Relaxed structures from a DFT study of Sn on Si's site at the C core of the Frank partial of vacancy type in SiC (P63mc)

They can include metastable forms and reference structures, such as a clean host or a free molecule. Learned potentials proposed many of the starting structures, and made any amorphous part.

The defect in the dipole's cell (C360Si359Sn), relaxed in r2SCAN:
720
Lattice="15.9459 -19.0004 0.0069 16.0182 19.0004 0.1043 0 0 12.3107" pbc="T T T"
C 17.711 -11.622 0.035
C 15.938 -9.071 0.034
C 14.209 -6.495 0.039
C 10.729 -3.722 0.033
C 5.34 4.961 0.037
Si 21.257 -10.863 0.061
C 21.253 -8.98 0.062
Si 19.473 -8.423 0.055
Si 24.8 -8.037 0.069
C 19.487 -6.538 0.071
Si 15.991 -5.93 0.06
Si 21.241 -5.859 0.076
C 16.047 -4.061 0.089
C 21.26 -3.995 0.092
Si 17.807 -3.436 0.101
Si 12.567 -3.349 0.077
C 17.887 -1.563 0.137
Si 16.149 -0.936 0.138
Si 21.365 -0.911 0.146
C 8.969 2.856 0.117
C 14.289 3.405 0.139
C 19.488 3.424 0.147
Si 10.725 3.737 0.133
Si 21.244 3.992 0.143
Si 16.028 4.055 0.137
C 10.681 5.598 0.109
Si 7.104 5.772 0.078
C 16.006 5.929 0.116
C 21.27 5.852 0.105
Si 12.453 6.37 0.111
Si 17.766 6.573 0.111
C 7.121 7.672 0.072
C 12.466 8.249 0.094
C 17.766 8.465 0.09
Si 10.659 8.682 0.086
Si 15.989 9.077 0.089
C 10.663 10.563 0.068
C 12.708 -1.522 0.152
Si 10.994 -0.893 0.185
C 11.032 0.899 0.231
C 16.127 0.929 0.167
Si 14.389 1.545 0.167
Si 19.541 1.553 0.209
C 21.276 0.918 0.296
Si 9.215 1.002 0.293
Sn 6.285 0.296 1.125
Si 7.982 -5.229 1.44
C 8.011 -3.32 1.358
C 4.262 -0.41 1.439
C 25.252 0.464 1.352
C 16.755 -16.746 1.514
C 13.223 -14.038 1.517
Si 15.02 -13.484 1.536
C 9.727 -11.104 1.519
Si 13.282 -10.825 1.542
C 7.945 -8.395 1.494
Si 11.52 -8.158 1.531
C 11.536 -6.28 1.537
C 6.173 -5.672 1.479
C 2.6 -2.922 1.467
Si 4.417 -2.323 1.453
Si 24.231 -1.102 1.541
Si 0.74 0.327 1.483
Si 27.174 0.531 1.494
C 6.314 2.511 1.539
Si 2.633 2.897 1.528
C 18.599 -14.18 1.559
Si 20.381 -13.471 1.59
C 15.038 -11.567 1.555
C 20.39 -11.555 1.599
Si 18.598 -10.978 1.581
C 18.598 -9.083 1.589
C 13.27 -8.936 1.553
C 23.926 -8.741 1.608
Si 16.831 -8.451 1.579
Si 22.12 -8.296 1.604
C 16.853 -6.565 1.597
C 22.122 -6.43 1.613
Si 18.617 -5.932 1.611
Si 13.353 -5.842 1.576
Si 23.869 -5.707 1.605
C 18.658 -4.06 1.634
C 13.42 -3.994 1.61
C 23.847 -3.887 1.6
Si 15.201 -3.422 1.63
Si 20.405 -3.401 1.638
Si 9.836 -3.037 1.574
Si 25.5 -2.976 1.597
C 29.102 -2.936 1.578
C 30.859 -0.307 1.573
C 27.354 2.52 1.577
Si 29.174 3.027 1.598
Si 8.036 3.35 1.637
Si 23.87 3.8 1.58
C 8.03 5.245 1.626
C 23.926 5.645 1.591
Si 25.747 6 1.607
Si 9.775 6.105 1.642
Si 20.411 6.511 1.641
C 9.796 7.985 1.628
Si 7.98 8.383 1.613
C 15.121 8.421 1.633
C 20.415 8.393 1.621
Si 23.991 8.718 1.606
Si 13.328 8.939 1.629
Si 18.654 9.08 1.625
C 13.319 10.838 1.611
C 18.642 10.979 1.609
Si 11.511 11.297 1.606
Si 22.206 11.416 1.603
Si 16.855 11.63 1.608
C 11.496 13.212 1.595
C 16.834 13.548 1.592
Si 13.215 14.085 1.589
Si 18.63 14.165 1.588
Si 14.959 16.753 1.575
C 15.3 -1.557 1.672
C 20.501 -1.541 1.677
Si 13.575 -0.924 1.684
Si 18.743 -0.935 1.681
C 13.575 0.92 1.712
C 18.699 0.929 1.736
Si 11.834 1.496 1.744
Si 16.962 1.563 1.707
C 11.675 3.311 1.679
C 16.893 3.439 1.679
C 22.085 3.361 1.687
Si 13.407 3.985 1.675
Si 18.638 4.058 1.681
C 13.367 5.836 1.653
C 18.636 5.933 1.653
Si 15.122 6.535 1.651
C 9.986 -1.207 1.763
Si 22.164 1.517 1.875
C 8.785 -0.143 2.013
C 7.374 -0.655 2.627
Si 24.471 1.277 2.836
Si 7.211 -2.55 2.898
C 14.024 -16.69 3.031
Si 8.853 -7.864 3.03
C 8.85 -5.973 2.996
Si 5.321 -4.948 3.018
C 5.354 -3.002 2.986
C 1.677 -0.321 3.021
Si 3.513 0.309 3.015
Si 15.855 -16.092 3.052
C 15.901 -14.166 3.074
Si 17.698 -13.543 3.096
Si 12.373 -13.299 3.057
C 17.711 -11.625 3.113
C 12.38 -11.388 3.076
Si 15.937 -10.965 3.1
Si 21.259 -10.866 3.141
Si 10.634 -10.577 3.061
C 15.939 -9.072 3.112
C 21.254 -8.982 3.14
C 10.605 -8.69 3.064
Si 14.183 -8.371 3.098
Si 19.474 -8.424 3.133
Si 24.8 -8.037 3.147
C 14.21 -6.496 3.114
C 19.487 -6.539 3.148
C 24.802 -6.167 3.143
Si 15.992 -5.931 3.137
Si 10.679 -5.596 3.073
Si 26.523 -5.269 3.14
C 10.743 -3.737 3.104
Si 22.995 -3.313 3.138
C 26.493 -3.34 3.134
Si 28.153 -2.335 3.112
C 23.159 -1.418 3.111
C 28.045 -0.271 3.058
Si 29.939 0.356 3.104
C 3.568 2.251 3.058
Si 5.375 2.97 3.095
C 24.689 3.094 3.099
Si 26.534 3.324 3.123
C 5.361 4.917 3.124
C 26.594 5.245 3.144
Si 23.069 6.328 3.14
C 23.073 8.2 3.143
C 10.664 10.563 3.148
C 21.306 10.847 3.144
Si 14.174 11.551 3.147
Si 19.541 11.589 3.146
C 14.146 13.492 3.131
C 19.532 13.508 3.129
Si 15.927 14.186 3.129
C 15.895 16.116 3.116
Si 17.718 16.749 3.117
Si 21.241 -5.859 3.154
C 16.048 -4.062 3.165
C 21.259 -3.995 3.17
Si 12.578 -3.354 3.15
Si 17.808 -3.436 3.177
C 17.891 -1.564 3.213
C 12.74 -1.529 3.223
Si 16.154 -0.937 3.213
Si 21.364 -0.911 3.224
C 16.135 0.928 3.243
Si 14.401 1.546 3.244
C 8.988 2.858 3.193
C 14.292 3.406 3.218
C 19.487 3.423 3.225
Si 10.737 3.742 3.212
Si 21.243 3.992 3.221
Si 16.03 4.056 3.215
C 10.685 5.601 3.187
Si 7.109 5.762 3.159
C 16.007 5.929 3.194
C 21.27 5.852 3.183
Si 12.456 6.372 3.189
Si 17.767 6.573 3.189
C 7.122 7.666 3.152
C 12.467 8.25 3.172
C 17.767 8.466 3.169
Si 10.659 8.682 3.165
Si 21.32 8.957 3.156
Si 15.99 9.078 3.169
C 15.974 10.98 3.152
Si 11.04 -0.893 3.257
C 11.078 0.903 3.308
Si 19.539 1.553 3.287
C 21.274 0.918 3.374
Si 9.274 1.019 3.404
Si 6.351 0.258 4.394
C 25.251 0.464 4.429
Si 7.999 -5.262 4.525
C 8.046 -3.39 4.458
C 2.638 -2.892 4.547
Si 4.482 -2.301 4.532
C 4.505 -0.346 4.515
C 16.767 -16.746 4.588
C 18.605 -14.187 4.633
C 13.223 -14.038 4.594
Si 15.02 -13.484 4.612
C 15.038 -11.568 4.633
C 9.727 -11.105 4.596
Si 13.283 -10.827 4.62
C 13.272 -8.938 4.63
C 7.947 -8.4 4.571
Si 11.522 -8.163 4.609
C 11.541 -6.287 4.614
C 6.179 -5.679 4.559
Si 9.861 -3.064 4.645
Si 24.23 -1.102 4.619
C 30.874 -0.304 4.649
Si 0.767 0.328 4.558
Si 27.174 0.531 4.571
C 6.342 2.309 4.615
Si 2.649 2.89 4.6
Si 20.39 -13.488 4.663
C 20.393 -11.565 4.673
Si 18.601 -10.982 4.657
C 18.599 -9.086 4.666
C 23.926 -8.743 4.686
Si 16.831 -8.453 4.657
Si 22.121 -8.296 4.681
C 16.852 -6.565 4.675
C 22.122 -6.43 4.69
Si 18.616 -5.932 4.689
Si 13.356 -5.845 4.652
Si 23.869 -5.707 4.682
C 18.656 -4.061 4.712
C 13.427 -3.998 4.686
C 23.847 -3.887 4.678
Si 15.205 -3.424 4.707
Si 20.404 -3.401 4.716
Si 25.499 -2.975 4.675
C 29.106 -2.934 4.656
C 15.313 -1.56 4.749
C 27.354 2.52 4.654
Si 29.174 3.028 4.674
Si 8.035 3.307 4.715
Si 23.87 3.8 4.657
C 8.024 5.217 4.704
C 23.926 5.645 4.668
C 13.369 5.838 4.732
C 18.636 5.933 4.732
Si 25.747 6 4.684
Si 9.773 6.095 4.721
Si 15.123 6.536 4.73
Si 20.411 6.51 4.719
C 9.795 7.979 4.706
Si 7.98 8.38 4.691
C 15.122 8.422 4.711
C 20.415 8.392 4.699
Si 23.991 8.716 4.683
Si 13.328 8.939 4.708
Si 18.655 9.081 4.704
C 13.319 10.839 4.689
C 18.644 10.981 4.69
Si 11.512 11.298 4.684
Si 22.206 11.413 4.682
Si 16.861 11.636 4.687
C 11.497 13.213 4.673
C 16.846 13.56 4.671
Si 13.217 14.088 4.667
Si 18.648 14.181 4.667
Si 14.966 16.756 4.653
C 20.5 -1.541 4.756
C 10.058 -1.235 4.812
Si 13.592 -0.927 4.761
Si 18.742 -0.935 4.759
C 13.596 0.918 4.79
C 18.699 0.929 4.815
Si 11.865 1.501 4.82
Si 16.962 1.561 4.788
C 11.68 3.314 4.76
C 16.892 3.438 4.759
C 22.085 3.361 4.764
Si 13.411 3.987 4.755
Si 18.637 4.057 4.76
C 8.857 -0.207 5.012
Si 22.163 1.517 4.953
C 7.531 -0.742 5.386
Si 24.47 1.277 5.913
Si 7.26 -2.532 5.963
C 14.026 -16.689 6.105
Si 15.857 -16.091 6.125
C 15.902 -14.166 6.149
Si 12.374 -13.3 6.134
Si 10.636 -10.58 6.139
C 10.61 -8.696 6.143
Si 8.858 -7.878 6.109
C 8.863 -5.998 6.076
Si 5.338 -4.933 6.096
C 5.387 -2.973 6.071
C 1.717 -0.313 6.085
C 28.046 -0.27 6.133
Si 3.576 0.326 6.094
C 3.577 2.255 6.136
Si 17.699 -13.544 6.169
C 17.711 -11.627 6.188
C 12.381 -11.389 6.154
Si 15.938 -10.966 6.176
Si 21.26 -10.869 6.213
C 15.939 -9.072 6.189
C 21.255 -8.984 6.216
Si 14.183 -8.372 6.176
Si 19.475 -8.426 6.21
Si 24.8 -8.038 6.224
C 14.209 -6.496 6.194
C 19.486 -6.54 6.226
C 24.802 -6.167 6.22
Si 15.992 -5.931 6.216
Si 21.24 -5.86 6.231
Si 10.686 -5.606 6.152
Si 26.523 -5.268 6.217
C 16.047 -4.062 6.245
C 21.259 -3.995 6.248
C 10.758 -3.751 6.183
Si 12.587 -3.36 6.228
Si 22.995 -3.313 6.215
C 26.493 -3.339 6.211
Si 28.154 -2.334 6.188
C 23.159 -1.418 6.189
Si 29.941 0.357 6.176
Si 5.389 2.929 6.168
C 24.689 3.094 6.176
Si 26.534 3.324 6.2
C 5.369 4.893 6.189
C 26.594 5.244 6.222
Si 7.108 5.753 6.232
Si 23.069 6.328 6.218
C 7.123 7.66 6.228
C 12.466 8.249 6.25
C 23.073 8.2 6.222
C 17.767 8.466 6.247
Si 10.658 8.68 6.242
Si 21.32 8.956 6.234
Si 15.99 9.08 6.246
C 10.663 10.561 6.224
C 21.307 10.846 6.223
C 15.976 10.983 6.229
Si 14.176 11.552 6.224
Si 19.546 11.596 6.224
C 14.15 13.495 6.208
C 19.545 13.52 6.208
Si 15.933 14.192 6.207
C 15.904 16.123 6.192
Si 17.733 16.76 6.19
Si 17.808 -3.436 6.256
C 17.89 -1.564 6.294
C 12.759 -1.535 6.299
Si 11.066 -0.901 6.323
Si 16.153 -0.938 6.296
Si 21.364 -0.911 6.302
C 16.135 0.927 6.327
Si 14.4 1.544 6.329
C 8.979 2.844 6.275
C 14.291 3.404 6.299
C 19.487 3.423 6.303
Si 10.732 3.737 6.291
Si 21.243 3.992 6.299
Si 16.03 4.055 6.295
C 10.682 5.596 6.266
C 16.007 5.929 6.272
C 21.27 5.852 6.261
Si 12.454 6.37 6.267
Si 17.767 6.573 6.267
C 11.089 0.898 6.359
Si 9.285 1.006 6.444
Si 19.539 1.553 6.366
C 21.274 0.918 6.452
C 8.071 -3.429 7.504
C 25.252 0.464 7.506
C 6.183 -5.679 7.637
Si 8.01 -5.285 7.596
C 2.634 -2.886 7.624
Si 4.472 -2.275 7.609
Si 0.762 0.331 7.62
Si 27.174 0.531 7.646
C 16.764 -16.744 7.66
C 18.603 -14.183 7.707
C 13.224 -14.038 7.671
Si 15.021 -13.484 7.689
Si 20.388 -13.485 7.727
C 15.038 -11.568 7.71
C 20.393 -11.564 7.743
C 9.728 -11.106 7.675
Si 18.6 -10.982 7.732
Si 13.283 -10.827 7.697
C 18.599 -9.086 7.743
C 13.272 -8.938 7.709
Si 16.831 -8.453 7.735
C 7.949 -8.4 7.652
Si 11.522 -8.163 7.689
C 11.54 -6.287 7.698
Si 13.355 -5.845 7.734
Si 9.872 -3.066 7.713
C 29.105 -2.934 7.732
Si 24.23 -1.102 7.696
C 4.424 -0.322 7.664
C 30.872 -0.303 7.716
C 6.302 2.391 7.74
C 27.355 2.52 7.73
Si 2.643 2.896 7.675
Si 29.175 3.028 7.75
Si 23.87 3.8 7.735
C 23.926 5.645 7.747
C 11.497 13.213 7.749
C 16.848 13.562 7.748
Si 13.218 14.087 7.743
Si 18.649 14.187 7.743
Si 14.965 16.757 7.726
C 23.926 -8.743 7.762
Si 22.121 -8.296 7.758
C 16.852 -6.565 7.754
C 22.122 -6.43 7.767
Si 18.616 -5.932 7.767
Si 23.869 -5.707 7.759
C 18.656 -4.061 7.791
C 13.424 -3.997 7.771
C 23.847 -3.887 7.755
Si 15.203 -3.424 7.789
Si 20.404 -3.401 7.795
Si 25.499 -2.975 7.751
C 15.306 -1.559 7.834
C 20.499 -1.541 7.835
Si 13.582 -0.929 7.847
Si 18.742 -0.935 7.839
Si 8.023 3.313 7.802
C 11.671 3.307 7.84
C 16.893 3.438 7.837
C 22.085 3.361 7.842
Si 13.405 3.983 7.834
Si 18.638 4.057 7.838
C 8.02 5.22 7.782
C 13.366 5.834 7.81
C 18.636 5.933 7.809
Si 25.747 5.999 7.763
Si 9.77 6.094 7.799
Si 15.121 6.534 7.807
Si 20.411 6.511 7.798
C 9.794 7.978 7.783
Si 7.98 8.379 7.766
C 15.121 8.421 7.788
C 20.415 8.393 7.777
Si 23.991 8.715 7.763
Si 13.327 8.938 7.785
Si 18.655 9.083 7.781
C 13.319 10.839 7.766
C 18.645 10.983 7.766
Si 11.511 11.297 7.761
Si 22.206 11.412 7.759
Si 16.862 11.638 7.764
C 10.056 -1.23 7.862
C 8.853 -0.166 7.95
C 13.577 0.916 7.873
C 18.699 0.929 7.895
Si 11.836 1.491 7.9
Si 16.962 1.561 7.868
C 7.491 -0.749 7.97
Si 22.164 1.517 8.031
Si 6.119 0.47 8.135
Si 7.239 -2.535 8.912
Si 24.471 1.277 8.991
C 5.376 -2.962 9.132
C 14.024 -16.69 9.182
Si 15.854 -16.091 9.201
C 15.901 -14.166 9.226
Si 17.698 -13.541 9.246
Si 12.375 -13.3 9.212
C 12.381 -11.389 9.232
Si 10.636 -10.579 9.217
C 10.607 -8.693 9.223
Si 8.856 -7.872 9.192
C 8.857 -5.987 9.163
Si 10.681 -5.597 9.234
Si 5.334 -4.931 9.168
C 1.646 -0.316 9.169
C 28.044 -0.271 9.208
Si 3.455 0.322 9.187
Si 29.936 0.357 9.249
C 3.547 2.268 9.223
C 17.711 -11.624 9.265
Si 15.937 -10.965 9.254
Si 21.258 -10.865 9.289
C 15.938 -9.072 9.267
C 21.254 -8.982 9.292
Si 14.182 -8.371 9.255
Si 19.474 -8.424 9.287
Si 24.8 -8.038 9.301
C 14.209 -6.495 9.274
C 19.486 -6.539 9.304
C 24.802 -6.167 9.297
Si 15.991 -5.93 9.294
Si 21.241 -5.86 9.309
Si 26.522 -5.269 9.294
C 16.046 -4.061 9.325
C 21.259 -3.995 9.326
C 10.744 -3.736 9.268
Si 12.576 -3.355 9.311
Si 17.807 -3.436 9.335
Si 22.995 -3.313 9.293
C 26.492 -3.34 9.288
Si 28.152 -2.335 9.265
C 23.16 -1.418 9.267
Si 5.348 3.02 9.265
C 24.689 3.093 9.254
Si 26.535 3.324 9.277
C 5.348 4.943 9.275
C 26.594 5.244 9.3
C 10.677 5.592 9.343
Si 7.105 5.764 9.311
C 16.006 5.928 9.349
C 21.27 5.852 9.339
Si 23.069 6.328 9.296
Si 12.45 6.367 9.345
Si 17.766 6.573 9.344
C 7.121 7.667 9.305
C 12.464 8.247 9.327
C 23.073 8.2 9.302
C 17.766 8.466 9.323
Si 10.657 8.68 9.319
Si 21.32 8.957 9.312
Si 15.99 9.079 9.323
C 10.663 10.561 9.301
C 21.307 10.848 9.301
C 15.975 10.982 9.305
Si 14.175 11.551 9.301
Si 19.545 11.596 9.301
C 14.147 13.492 9.285
C 19.542 13.522 9.285
Si 15.928 14.189 9.283
C 15.892 16.118 9.268
Si 17.713 16.756 9.265
C 17.887 -1.563 9.373
C 12.726 -1.528 9.385
Si 11.018 -0.9 9.408
Si 16.149 -0.937 9.376
Si 21.365 -0.911 9.38
C 11.026 0.893 9.444
C 16.128 0.928 9.405
Si 14.39 1.544 9.408
Si 19.54 1.553 9.444
C 8.959 2.836 9.352
C 14.289 3.404 9.376
C 19.488 3.423 9.381
Si 10.717 3.729 9.369
Si 21.243 3.992 9.376
Si 16.028 4.055 9.372
C 21.276 0.918 9.53
Si 9.198 0.968 9.495
Si 6.064 0.455 10.5
C 8.027 -3.342 10.569
C 25.253 0.463 10.584
C 16.751 -16.744 10.743
C 13.224 -14.038 10.749
C 7.946 -8.396 10.731
C 6.176 -5.67 10.713
Si 7.99 -5.242 10.667
C 2.618 -2.895 10.697
Si 4.445 -2.278 10.684
C 4.333 -0.334 10.733
Si 0.721 0.329 10.705
Si 27.175 0.531 10.724
C 18.597 -14.175 10.789
Si 15.021 -13.485 10.767
Si 20.374 -13.455 10.813
C 15.038 -11.568 10.788
C 20.387 -11.545 10.824
C 9.727 -11.105 10.753
Si 18.596 -10.974 10.811
Si 13.283 -10.826 10.775
C 18.596 -9.081 10.821
C 13.27 -8.936 10.787
C 23.925 -8.741 10.84
Si 16.83 -8.45 10.813
Si 22.12 -8.296 10.836
Si 11.52 -8.159 10.767
C 16.852 -6.564 10.831
C 22.122 -6.43 10.845
C 11.536 -6.28 10.777
Si 18.616 -5.932 10.844
Si 13.353 -5.842 10.812
Si 23.869 -5.707 10.837
C 13.419 -3.993 10.85
C 23.847 -3.888 10.833
Si 9.84 -3.037 10.796
Si 25.5 -2.976 10.829
C 29.1 -2.937 10.809
Si 24.231 -1.103 10.774
C 30.849 -0.306 10.797
C 6.266 2.427 10.819
C 27.355 2.52 10.808
Si 2.627 2.902 10.762
Si 29.175 3.027 10.828
Si 23.871 3.8 10.813
C 23.927 5.645 10.824
Si 25.748 6 10.841
Si 7.98 8.383 10.844
Si 23.991 8.717 10.842
C 13.318 10.838 10.843
C 18.643 10.981 10.841
Si 11.511 11.297 10.838
Si 22.206 11.417 10.836
Si 16.859 11.635 10.841
C 11.495 13.212 10.827
C 16.841 13.557 10.825
Si 13.215 14.085 10.82
Si 18.64 14.181 10.82
Si 14.956 16.753 10.804
C 18.657 -4.06 10.868
Si 15.199 -3.422 10.867
Si 20.405 -3.401 10.872
C 15.294 -1.557 10.911
C 20.5 -1.541 10.912
Si 13.566 -0.926 10.924
Si 18.743 -0.935 10.916
C 13.558 0.918 10.947
Si 16.961 1.562 10.944
Si 8.01 3.316 10.876
C 11.667 3.305 10.913
C 16.893 3.439 10.914
C 22.086 3.361 10.92
Si 13.402 3.981 10.909
Si 18.638 4.057 10.915
C 8.017 5.226 10.859
C 13.364 5.833 10.886
C 18.636 5.933 10.886
Si 9.769 6.096 10.876
Si 15.12 6.533 10.884
Si 20.411 6.511 10.875
C 9.794 7.98 10.861
C 15.12 8.42 10.865
C 20.415 8.393 10.855
Si 13.327 8.938 10.862
Si 18.654 9.081 10.858
C 9.979 -1.203 10.967
C 18.699 0.929 10.971
Si 11.81 1.487 10.975
C 8.766 -0.101 11.113
Si 22.165 1.517 11.108
C 7.313 -0.606 11.471
Si 7.186 -2.514 12.034
Si 24.472 1.276 12.069
C 8.845 -5.961 12.234
Si 5.32 -4.939 12.247
C 5.344 -2.98 12.212
C 1.619 -0.321 12.24
C 14.022 -16.691 12.263
Si 15.851 -16.091 12.285
C 15.9 -14.166 12.307
Si 17.696 -13.539 12.329
Si 12.374 -13.299 12.29
C 12.38 -11.387 12.309
Si 15.937 -10.964 12.333
Si 10.634 -10.575 12.294
C 10.603 -8.687 12.299
Si 14.182 -8.37 12.332
Si 8.851 -7.859 12.267
Si 10.675 -5.586 12.309
Si 28.151 -2.336 12.344
C 23.16 -1.418 12.344
C 28.042 -0.272 12.29
Si 3.421 0.31 12.25
Si 29.932 0.355 12.335
C 3.543 2.264 12.303
Si 5.342 3.042 12.329
C 24.69 3.093 12.332
C 15.885 16.112 12.346
Si 17.701 16.749 12.344
C 24.802 -6.167 12.376
Si 26.522 -5.269 12.372
Si 22.996 -3.313 12.371
C 26.492 -3.341 12.366
Si 26.535 3.323 12.356
C 26.594 5.244 12.377
Si 23.069 6.328 12.374
C 23.072 8.2 12.378
Si 21.32 8.958 12.389
C 21.306 10.849 12.377
C 15.973 10.979 12.382
Si 14.173 11.549 12.378
Si 19.541 11.591 12.378
C 14.143 13.49 12.362
C 19.532 13.513 12.361
Si 15.923 14.184 12.361
